First-principles data

[PBEsol on HSE06 geometries] diamond-cubic Ge (Fd-3m), Cd on Ge's site, at the measured lattice, charge -1, spin 1/2, about Cs symmetry, nucleus: Ge with 3 Ge at 2.42 to 2.43 Å and 1 Cd at 2.58 Å, with the most spin (remark: probably depends on the cell's size; sensitive to the k-mesh; the isotropic part lacks core polarization): isotropic ⁷³Ge hyperfine constant = -19.1 MHz, uniaxial part (A∥ − A_iso)/2 of the Ge-73 hyperfine tensor = -7.02 MHz